First-principles data

We ran BEEF-vdW on 1T-TaSe2 [P-3m1] (+1.6% uniaxial strain along [11-20], other dimensions held) (remark: without LO-TO splitting) and found that its highest zone-center phonon is 253 cm⁻¹.
We ran DFT (r2SCAN) on Cd1 S2 Sn1 [C2/m] (+2.4% biaxial strain in the (001) plane) and found that its energy relative to the unstrained cell is 8.832 meV/atom and its mean in-plane stress, positive in tension is 2.541 GPa.
We ran DFT (r2SCAN) on In7N3Sb4 [R3] (at 6 GPa) and found that its lowest optical phonon at the zone centre (negative if imaginary) is 40.94 cm⁻¹.
When barium dicarbide [C2/m] (on the lattice of CaC2) is calculated with DFT (PBEsol) (remark: doubtful), the long-wavelength refractive index (mean over directions) is 2.527.